Q: What does r2SCAN give for LaNiAl2(010) (space group Cmcm) (remark: on (010), nearest to Al and La)?
A: The dissociation barrier of adsorbed NH3 (r2SCAN) is 0.67 eV, the TS energy for NH3 bond scission calculated with the r2SCAN meta-GGA is -0.18 eV and the dissociative chemisorption energy of NH3 with fragments on neighbouring sites at the r²SCAN level is -2.09 eV.

Q: What does r2SCAN give for TiCuGe2(112) (space group P4/nmm) (remark: on (112), nearest to Cu and Ti)?
A: The dissociation barrier of adsorbed NH3 (r2SCAN) is 1.00 eV, the TS energy for NH3 bond scission calculated with the r2SCAN meta-GGA is -0.22 eV and the dissociative chemisorption energy of NH3 with fragments on neighbouring sites at the r²SCAN level is -1.13 eV.

Task: estimate the r2SCAN result for ZrCuGe2(112) (space group P4/nmm) (remark: on (112), nearest to Cu and Zr).
Answer: dissociation barrier of adsorbed NH3 (r2SCAN) 0.97 eV, TS energy for NH3 bond scission calculated with the r2SCAN meta-GGA -0.33 eV and dissociative chemisorption energy of NH3 with fragments on neighbouring sites at the r²SCAN level -1.41 eV

Q: What does r2SCAN give for ThCuGeP(102) (space group P4/nmm) (remark: on (102), nearest to Ge and Th)?
A: The dissociation barrier of adsorbed NH3 (r2SCAN) is 0.32 eV, the TS energy for NH3 bond scission calculated with the r2SCAN meta-GGA is -0.74 eV and the dissociative chemisorption energy of NH3 with fragments on neighbouring sites at the r²SCAN level is -2.13 eV.

Q: What does r2SCAN give for ThCuAsP(102) (space group P4/nmm) (remark: on (102), nearest to As and Th)?
A: The dissociation barrier of adsorbed NH3 (r2SCAN) is 0.59 eV, the TS energy for NH3 bond scission calculated with the r2SCAN meta-GGA is -0.46 eV and the dissociative chemisorption energy of NH3 with fragments on neighbouring sites at the r²SCAN level is -1.56 eV.